First-principles data

When Y7GdSi8O28 [P2, No. 3] is calculated with DFT-r2SCAN (remark: the magnetic order is undecided), the maximum atomic magnetic moment μ_max is 6.85 Bohr magnetons, the magnetic polarization J is 0.14 T and the lowest energy among non-FM spin configurations, referenced to FM is 0.0 meV per magnetic atom.